* LaPb [I41/amd, No. 141]: DFT (PBEsol) mean density of states in a window of roughly ±0.2 eV centred on EF 0.718 states/eV per atom, average electron speed at the Fermi level 5.194 10⁵ m/s